{"formula": "Cs2MoF5", "sg": "P4/mmm, no. 123", "xc": "HSE06 hybrid DFT", "remark": "not the ground state", "largest on-site spin moment [μB]": 1.963}